At the hybrid DFT (HSE06) level, CdZn4SeTe4 (R3m) (+2.4% biaxial strain in the (10-10) plane) shows a unit cell dimension a of 4.306 Å, a unit-cell parameter c of 54.68 Å, a theoretical density of 5.357 g/cc, an average nearest-neighbor distance of 2.640 Å, a smallest first-neighbour distance of selenium of 2.504 Å and a longest Se–neighbour distance in the first coordination sphere of 2.638 Å.

At the DFT (r2SCAN) level, NaNCO (#160) shows a unit cell dimension a of 3.561 Å, a unit-cell parameter c of 15.07 Å, a theoretical density of 1.956 g/cc, an average nearest-neighbor distance of 1.504 Å, a smallest first-neighbour distance of oxygen of 1.225 Å and a longest O–neighbour distance in the first coordination sphere of 1.225 Å. In experiments on it, a = 3.576, c = 15.1 Å and the density is 1.937 g/cm³ (F5_1 type).

At the DFT (r2SCAN) level, InGa3N4 (Amm2) (+2% biaxial strain in the (001) plane) shows a unit cell dimension a of 3.335 Å, a b-axis lattice constant of 6.689 Å, a unit-cell parameter c of 9.075 Å, a theoretical density of 6.235 g/cc, an average nearest-neighbor distance of 1.982 Å and a smallest first-neighbour distance of indium of 2.102 Å.

According to DFT (r2SCAN), ZnHfO3 (#161) (+0.75% uniaxial strain along [1-100]) has a unit cell dimension a of 5.309 Å, a unit-cell parameter c of 14.29 Å, a theoretical density of 8.377 g/cc, an average nearest-neighbor distance of 2.002 Å, a smallest first-neighbour distance of zinc of 1.988 Å and a longest Zn–neighbour distance in the first coordination sphere of 1.996 Å.

At the DFT (r2SCAN) level, SrAgAl6 (P4/mmm) shows a unit cell dimension a of 4.409 Å, a unit-cell parameter c of 8.511 Å, a theoretical density of 3.586 g/cc and an average nearest-neighbor distance of 2.723 Å.

According to DFT (r2SCAN), cubic zinc peroxide has a unit cell dimension a of 4.873 Å, a theoretical density of 5.591 g/cc, an average nearest-neighbor distance of 1.687 Å, a smallest first-neighbour distance of zinc of 2.098 Å and a longest Zn–neighbour distance in the first coordination sphere of 2.098 Å. As measured, it has a = 4.871 Å (cubic, X-ray diffraction) and a density of 5.6 g/cm³ (cubic, X-ray density, Z = 4).

At the DFT (r2SCAN) level, InSbO3 (R3m) (at 4.5 GPa) shows a unit cell dimension a of 5.907 Å, a unit-cell parameter c of 7.436 Å, a theoretical density of 6.309 g/cc, an average nearest-neighbor distance of 2.010 Å, a smallest first-neighbour distance of antimony of 1.996 Å and a longest Sb–neighbour distance in the first coordination sphere of 1.996 Å.

According to DFT (r2SCAN), Nb6Pt3CuNi2 (#12) (at 20 GPa) has a unit cell dimension a of 9.533 Å, a b-axis lattice constant of 5.355 Å, a unit-cell parameter c of 6.653 Å, a theoretical density of 12.95 g/cc, an average nearest-neighbor distance of 2.670 Å and a smallest first-neighbour distance of nickel of 2.665 Å.

At the DFT (r2SCAN) level, ordered Mg0.5Cd0.5Te (#160) shows a unit cell dimension a of 4.607 Å, a unit-cell parameter c of 22.50 Å, a theoretical density of 4.720 g/cc and an average nearest-neighbor distance of 2.808 Å.

At the DFT (r2SCAN) level, TlSbTeO6 (#149) (-1% biaxial strain in the (0001) plane) shows a unit cell dimension a of 5.208 Å, a unit-cell parameter c of 6.340 Å, a theoretical density of 6.129 g/cc, an average nearest-neighbor distance of 2.046 Å, a smallest first-neighbour distance of tellurium of 1.937 Å and a longest Te–neighbour distance in the first coordination sphere of 1.937 Å.

According to DFT (r2SCAN), Cu2HgGeTe2SSe (#8) has a unit cell dimension a of 8.378 Å, a b-axis lattice constant of 8.433 Å, a unit-cell parameter c of 7.031 Å, a theoretical density of 6.357 g/cc, an average nearest-neighbor distance of 2.430 Å and an angle between the a and c axes of the conventional cell of 126.3 deg.

According to DFT (r2SCAN), CaNiCN (#129) has a unit cell dimension a of 3.443 Å, a unit-cell parameter c of 7.414 Å, a theoretical density of 4.716 g/cc and an average nearest-neighbor distance of 1.788 Å.